Task: estimate the r2SCANh result for ordered Mg0.5Zn0.5S [P-4m2].
Answer: calculated band gap 3.9 eV